DFT results

Ag₂ScAlO₄ [P2/m], 1/1 superlattice | DFT-PBEsol | energy of formation: -2.13 eV/atom
ordered Sr₀.₅Ca₀.₅NbO₃ [P4/mmm], 2/2 superlattice | vdW-DF-cx (remark: doubtful: it includes the strain energy of another functional's geometry) | energy of formation: -3.09 eV/atom